kesterite Cu2CdGeS4 (I-4) | GGA-PBEsol | hole mass (harmonic mean over directions) 0.204 m_e
AsP<sub>3</sub> (R3, #146) | GGA-PBEsol | lowest optical phonon at the zone centre (negative if imaginary) 173.3 cm⁻¹ | mean lattice thermal conductivity at 300 K 14.44 W/(m K) | lattice thermal conductivity across the c axis at 300 K 14.98 W/(m K) | lattice thermal conductivity along the c axis at 300 K 13.37 W/(m K) | mean lattice thermal conductivity at 300 K with a single isotope of each element 14.44 W/(m K)